1. CrPt5, (010) film, about 12 Å thick: mBEEF vacuum work function 5.60 eV